Calculations on the reaction N-AlMe(OiPr)* + NH2 → N-Al(OiPr)(CH2)* + NH3 (hydrogen abstraction by a radical; following N-H* + AlMe2(OiPr) → N-AlMe(OiPr)* + CH4; the grafted Al is bonded to one N and one NH2 of the surface) on AlN(10-10), with one NH2 on each top Al and one H on each top N (0.93 nm² cell) with r²SCAN+rVV10 yield a calculated gap between the highest occupied and lowest unoccupied levels of the unreacted thin slab (surface states included) of 4.17 eV, a calculated energy gap of the thin slab including surface states at the reaction's saddle point of 1.98 eV and a calculated thin-slab band gap including surface states after the reaction and removal of any gaseous product of 2.70 eV. With harmonic transition-state theory on optB88-vdW//rev-vdW-DF2, we obtain for the reaction Al(C2H5)3* + ScCp2Cl* → Al(C2H5)3Cl* + ScCp2* on Al/Sc-terminated Al3Sc(111) (remark: the same calculation in rev-vdW-DF2 missed its lab check on barriers) a log10(kf/s⁻¹) at 200 °C, per site at unit coverages of 5.3, a log10(kf/s⁻¹) at 300 °C, per site at unit coverages of 6.7, a log10(kf/s⁻¹) at 400 °C, per site at unit coverages of 7.7 and a log10 of the reverse rate constant in s⁻¹ at 300 °C, per site at unit coverages of 10.7. Calculations on the gas-phase reaction AsH2(NiPr2) → AsH2 + NiPr2 with PBE0-D3(BJ) (remark: not checked against measurements) yield a bond dissociation enthalpy (BDE) at 298 K of 204.9 kJ mol⁻¹ and a ΔS of reaction at T = 298 K and p = 1 bar of 179 J/(mol K). With r²SCAN+rVV10//rev-vdW-DF2, we obtain for acac* + O* → CH3C(O)CHC(CH2)O* + OH* on the Ru(10-15) surface (acac: acetylacetonate) (remark: the same calculation in rev-vdW-DF2 missed its lab check) an activation energy relative to the separately adsorbed reactants of 1.46 eV. Calculations on the vacancy-Al pair (V_O–Al_Zr) in monoclinic HfZrO4 (hafnium zirconate) (Pc, #7) (polar orthorhombic phase, Hf and Zr in alternate (001) planes, charge +2, spin 1/2, on the O site with 2 Hf and 2 Zr at a mean 2.19 Å, about C1 symmetry, nucleus: Zr with 7 O at 2.04 to 2.29 Å, 3.69 Å from the atom with the most spin) with PBEsol on HSE06 geometries (remark: the isotropic part lacks core polarization) yield a ⁹¹Zr anisotropic hyperfine coupling constant b (A∥ = a + 2b) of -0.32 MHz. With ωB97M(2) with measured sublimation enthalpies and rev-vdW-DF2's formation energy of the solid, we obtain for the reaction Ni(Me-amd)2(g) + 2 SiH3N(CH3)2(g) → NiSi2(s) + 2 CH3NC(CH3)NCH2(g) + 2 CH3NCH2(g) + 5 H2(g) (Me-amd: N,N'-dimethylacetamidinate) (remark: the same calculation in ωB97M-V missed its lab check) a ΔH_rxn(298 K) of 3.71 eV. Calculations on the gas-phase reaction SiH3I → SiH2 + HI with CCSD(T)//PBE0-D3(BJ) yield a 298 K reaction enthalpy of 297.9 kJ mol⁻¹. Calculations on polar Pca2₁ HfO2 containing Al on 6.25% of cation sites together with compensating O-site vacancies on 1.56% of O sites (on a (001) polar-phase template at +1% epitaxial strain, in its own energetically favored orientation, one Hf30Al2O63 quasirandom configuration) with HSE06 on r²SCAN+rVV10 geometries (remark: not checked against measurements) yield a calculated band-gap energy (counting any defect levels) of 5.4 eV. Calculations on the Σ9 (114)[1-10] symmetric tilt grain boundary in bcc Mo (pulled along its normal at 0 K with the lateral lattice held, 36-site bicrystal 4.5 Å across at its narrowest with boundaries 14 Å apart, 450 eV cutoff, strain counted from the clean bicrystal's length, tension positive) with DFT (PBEsol) (remark: not fully relaxed) yield a tensile stress at 14.25% strain of 20.3 GPa and a tensile stress at 15% strain of 14.4 GPa. With r²SCAN on HSE06 geometries, we obtain for Al on Si's site next to Au on Si's site in diamond cubic Si (Fd-3m) (charge +1, spin 1/2, about Cs symmetry, nucleus: Si with 3 Si at 2.34 to 2.36 Å and 1 Au at 2.42 Å, with the most spin) a spin density integrated over the atom's Voronoi cell of 0.189 electrons. Calculations on Mo migration by the vacancy mechanism in ZrN (Fm-3m) (on Zr's site, paired with a vacancy of Zr) with DFT (r2SCAN) yield a QTAIM (Bader) net atomic charge of Mo at the saddle point of 1.29 e, a magnetic moment of Mo at the transition state of 0.0 Bohr magnetons, a relaxation volume at the saddle point of 1.2 Å3 and a closest Mo-N contact in the saddle-point configuration of 1.95 Å. Calculations on the reaction Si-CH3 + H2S → Si-SH + CH4 of one molecule with one Si-CH3 bond in organosilicate glass (SiCOH) with two methyl groups to three Si (modelled as Si27C18O45H54) (at one 1.84 Å bond picked for a low product, with the attacked Si bonded to 3 O and 1 C, and the leaving C to 3 H and 1 Si at angles of 110°, 111° and 111° to the bond) with PBE0-D3(BJ) on r²SCAN+rVV10 geometries (remark: barely checked against measurements; the glass is a bond-switching model; probably about 0.2 eV too low, to judge by coupled cluster on molecules) yield an energy of the transition state with respect to the separated reactants (free molecule and glass) of 2.56 eV and an activation barrier ΔE‡ referenced to the molecule's most stable precursor state at the bond of 2.96 eV. Calculations on an O atom (bonded to 1 In and 2 Ga; 2.86 Å from the defect) at an O vacancy holding two H (charge 0; as two H on metals; the missing O was bonded to 1 In and 2 Ga; nearest metals Ga at 2.1 Å, Ga at 2.4 Å, In at 2.5 Å, Ga at 2.9 Å and Ga at 3.3 Å) in amorphous In-Ga-Zn-O (In:Ga:Zn = 1:4:1) with LAK on r²SCAN geometries (remark: such values missed their lab check; a learned potential made the glass) yield a NQCC C_Q for ¹⁷O of 5.47 MHz. With ωB97M-V//ωB97X-D3(BJ), we obtain for the gas-phase dissociative electron attachment e⁻ + InMeF → InF⁻ + CH3 (remark: not checked against measurements) a 0 K thermochemical limit for the reaction of 0.32 eV. Calculations on Ru at an interstitial site (Ru_i) in GaP (gallium(III) phosphide) with hybrid DFT (HSE06) (remark: a lower state may be missing; a further charge may be stable; this method missed its lab check) yield a most positive stable charge state of 2 e and a lower end of the stable charge-state range of -2 e. Calculations on the surface reaction H2* + O* → OH* + H* on the Si-terminated tetragonal WSi2(112) surface with harmonic transition-state theory on r²SCAN+rVV10//rev-vdW-DF2 (remark: the same calculation in rev-vdW-DF2 missed its lab check on barriers; the surface itself rearranges) yield a log10(kf/s⁻¹) at 200 °C, per site at unit coverages of 2.1, a log10(kf/s⁻¹) at 300 °C, per site at unit coverages of 3.3, a log10(kf/s⁻¹) at 400 °C, per site at unit coverages of 4.2 and a log10 of the reverse rate constant in s⁻¹ at 300 °C, per site at unit coverages of -2.4.